Simulation summary

Pt₆WNb (space group P4/mmm, tetragonal) was studied in LDA, where its density of states within about 0.2 eV of the Fermi level equals 1.489 states/eV per atom.

Within PET-OMat-S (machine-learned potential), Ti2Ni4InGa (space group P4/mmm) is found to have a lowest optical phonon at the zone centre (negative if imaginary) of 63.68 cm⁻¹.